Computed values

LaAg2Zn2, (100) surface slab, around 8 Å in thickness, indices relative to the ordered structure's axes, outermost Ag exchanged for Au by DFT (PBEsol) => density of states within about 0.2 eV of the Fermi level 0.615 states/eV per atom
FeCo4, (0001) surface slab, t_film ≈ 8 Å, surface ∥ parent {111}_cubic, outermost Co → Pt by LDA (VWN) => density of states within about 0.2 eV of the Fermi level 1.020 states/eV per atom, spin polarisation near the Fermi level -21.35 %, largest spin moment on one atom 2.423 μB
RuB, (10-10) film, about 12 Å thick by MS0 => density of states within about 0.2 eV of the Fermi level 0.342 states/eV per atom
Cd4HgO5 (space group I4/m), (001) surface, 4.7 Å film by PBEsol+D3(BJ) => density of states within about 0.2 eV of the Fermi level 0.216 states/eV per atom
RuRh4(001) surface (space group I4/m), 5.7 Å thick by DFT (r2SCAN) => density of states within about 0.2 eV of the Fermi level 1.405 states/eV per atom
Ta3Al (space group Cmcm) by HISS+SOC => density of states within about 0.2 eV of the Fermi level 0.321 states/eV per atom
GdRu2B2 (space group Fddd) by hybrid DFT (HSE06) => density of states within about 0.2 eV of the Fermi level 0.249 states/eV per atom, spin polarisation near the Fermi level 12.40 %, largest spin moment on one atom 7.067 μB
Ba2ZnIn (space group Fm-3m) by r²SCAN+SOC => density of states within about 0.2 eV of the Fermi level 0.811 states/eV per atom, mean Fermi velocity 4.469 10⁵ m/s
PdAu4Ag3(100) surface (space group I4/mmm), 4.0 Å thick by r²SCAN+SOC => density of states within about 0.2 eV of the Fermi level 0.251 states/eV per atom
WRh3(001) surface (space group Pmmn), 9.5 Å thick by DFT (r2SCAN) => density of states within about 0.2 eV of the Fermi level 1.045 states/eV per atom
Y3CuGa2Al3(10-10) surface (space group P-62m), 17.9 Å thick by DFT (r2SCAN) => density of states within about 0.2 eV of the Fermi level 0.376 states/eV per atom
MgGa12(001) surface (space group Im-3), 3.9 Å thick by DFT (PBEsol) (remark: doubtful) => density of states within about 0.2 eV of the Fermi level 0.454 states/eV per atom
filled beta-Mn-type Mo3Pd2N(001) surface, 5.1 Å thick by DFT (PBEsol) => density of states within about 0.2 eV of the Fermi level 1.072 states/eV per atom
AuAg2In (space group I-4m2), (100) surface, 8.3 Å film by MS1 (remark: doubtful) => density of states within about 0.2 eV of the Fermi level 0.310 states/eV per atom
RuPdO4, (010) surface slab, film thickness ca. 10 Å, Miller indices {110} in the underlying tetragonal lattice, N substitution at the outermost O positions by DFT (r2SCAN) => density of states within about 0.2 eV of the Fermi level 0.422 states/eV per atom
Zr2CrN3(010) surface (space group Immm), 4.5 Å thick by DFT (r2SCAN) => density of states within about 0.2 eV of the Fermi level 0.208 states/eV per atom, spin polarisation near the Fermi level -52.48 %, largest spin moment on one atom 3.055 μB
CaMgPt2Al2 (space group P-3m1), (10-10) surface, 11.4 Å film by MS-B86bl (remark: doubtful) => density of states within about 0.2 eV of the Fermi level 0.483 states/eV per atom
ScZrTe(101) surface (space group P4/nmm), 10.9 Å thick by vdW-DF => density of states within about 0.2 eV of the Fermi level 1.205 states/eV per atom
LaScPd2 (space group P4/mmm) by OFR2 => density of states within about 0.2 eV of the Fermi level 0.917 states/eV per atom, mean Fermi velocity 4.179 10⁵ m/s
ScTiN(010) surface (space group Pnma), 9.4 Å thick by DFT (PBEsol) => density of states within about 0.2 eV of the Fermi level 0.859 states/eV per atom
Ti3GeC (space group Cmcm), (110) surface, 12.1 Å film by r²SCAN+SOC => density of states within about 0.2 eV of the Fermi level 0.731 states/eV per atom
Ru2AuAl3(110) surface (space group P4/mmm), 6.5 Å thick by MS0 (remark: doubtful) => density of states within about 0.2 eV of the Fermi level 0.444 states/eV per atom
MgZr2As2(100) surface (space group P4/mbm), 14.6 Å thick by SG4 => density of states within about 0.2 eV of the Fermi level 0.797 states/eV per atom
TiNiZnIn (space group F-43m), (110) surface, 6.6 Å film by MVS => density of states within about 0.2 eV of the Fermi level 0.743 states/eV per atom